First-principles data

Task: estimate the LDA result for In2PbF4 in I4/mmm.
Answer: elastic tensor component C13 28.04 GPa, elastic tensor component C33 51.35 GPa, elastic tensor component C44 22.71 GPa and isotropic Poisson ratio (VRH) 0.301

Task: estimate the PBEsol result for Pb2GeSn in P-4m2.
Answer: elastic tensor component C13 30.88 GPa, elastic tensor component C33 51.77 GPa, elastic tensor component C44 21.39 GPa, isotropic Poisson ratio (VRH) 0.315, aggregate compressional wave velocity VP 2.862 km s⁻¹ and transverse sound velocity vt of the polycrystalline aggregate 1.488 km s⁻¹